HSE06 predicts that a Si dangling bond (backed by three N) near the interface of SiO2 on Si3N4 (model 2) (5.4 Å into the amorphous Si3N4 from interface 1) (remark: one site in one model; a metastable level; this method missed its lab check) has an ε(+1/0) − E_VBM, a-Si3N4 of 1.80 eV, a trap level (+1/0) below EC of a-Si3N4 of 2.64 eV, an ε(+1/0) − E_VBM, a-SiO2 of 4.56 eV and a trap level (+1/0) below EC of a-SiO2 of 2.91 eV.